Calculated properties

1. B substituting for Si at the Σ5 (210)[001] symmetric tilt grain boundary in diamond-cubic Si, Si-site substitutional, d = 0.8 Å from the boundary plane, q = 0, 1 solute per 0.99 nm² of boundary area: DFT (r2SCAN) (remark: not checked against measurements; a carrier is delocalized, so it depends on the cell's size) dopant or impurity segregation energy, bulk Si substitutional site as zero (negative if trapped) 0.01 eV